NiFe (P42/mmc), started as Pmmm by DFT (PBEsol) -> E_f -0.04 eV atom⁻¹
TaPt6Pb (Cmmm, no. 65), ordered Cmmm structure by DFT (PBEsol) -> E_f -0.35 eV atom⁻¹
SrPbV2O8 (P-3, no. 147) by r2SCAN meta-GGA -> E_f -2.34 eV atom⁻¹
MgPb4S3Se2 (I4/mmm) by r2SCAN meta-GGA -> E_f -0.82 eV atom⁻¹
ScTiRh2 (P4/mmm, no. 123) by r2SCAN-L (remark: doubtful: it includes the strain energy of another functional's geometry) -> E_f -0.85 eV atom⁻¹
InGa4As3Sb2 (R3m) by SOGGA (remark: doubtful: it includes the strain energy of another functional's geometry) -> E_f -0.14 eV atom⁻¹
KTlIn2Cl4 (P2/m) by DFT (PBEsol) -> E_f -1.11 eV atom⁻¹
Ba2AgIn2O6 (C2/m, no. 12) by LAK (remark: doubtful: it includes the strain energy of another functional's geometry) -> E_f -1.90 eV atom⁻¹
Hf2Zr2CN3 (R-3m) by PET-MAD-S 1.6 (machine-learned potential) -> E_f -1.76 eV atom⁻¹
SrCuZnAs2 (I-4m2, no. 119) by DFT-LDA (remark: doubtful: it includes the strain energy of another functional's geometry) -> E_f -0.55 eV atom⁻¹
Hf4PbC2Se (P-6m2) by PET-OMat-S (machine-learned potential) -> E_f -0.92 eV atom⁻¹
BaNiC2O6 (R-3m, no. 166) by DFT (PBEsol) (remark: not the ground state) -> E_f -1.72 eV atom⁻¹
LiRhS2 (R-3m, no. 166) by rVV10 (remark: doubtful: it includes the strain energy of another functional's geometry) -> E_f -0.86 eV atom⁻¹
CuCdGe2As4 (I-4, no. 82) by MACE-MPA-0 (machine-learned potential) -> E_f -0.05 eV atom⁻¹
MgIn2P2 (P63/mmc, no. 194) by MS1 -> E_f -0.29 eV atom⁻¹
CsCdInP2 (C2/m, no. 12) by WC (remark: doubtful: it includes the strain energy of another functional's geometry) -> E_f -0.32 eV atom⁻¹
Cs2AuBi (Cmcm) by DFT (PBEsol) -> E_f -0.44 eV atom⁻¹
Hf3PdO (Cmcm, no. 63) by HSE06 hybrid DFT -> E_f -1.39 eV atom⁻¹
PdAlSn (R3m, no. 160) by RPA@r2SCAN -> E_f -0.30 eV atom⁻¹
Co5Ga (Cmmm, no. 65), ferromagnetic configuration by DFT (PBEsol) -> E_f -0.07 eV atom⁻¹
ordered Nb0.5Ta0.5 (Cmmm, no. 65) by vdW-DF-cx (remark: doubtful: it includes the strain energy of another functional's geometry) -> E_f 0.01 eV atom⁻¹
ordered Sn0.5Ge0.5S (R-3m, no. 166) by mBEEF -> E_f -0.19 eV atom⁻¹
BeSnPSb (Cc, no. 9) by PET-MAD-S 1.6 (machine-learned potential) -> E_f -0.13 eV atom⁻¹
WV2S2Se4 (P3m1, no. 156), ferromagnetic configuration by DFT-LDA (remark: doubtful: it includes the strain energy of another functional's geometry) -> E_f -0.80 eV atom⁻¹